Simulation summary

With r²SCAN, we obtain for WTi2TaC4 in R3m (on the lattice of WTi2VC4) a theoretical energy gap of 0.00 eV.
With HISS, we obtain for MnIrCoPb in F4̄3m, #216 (pressure: 12 GPa) a magnetic moment of 1.41 μB per atom.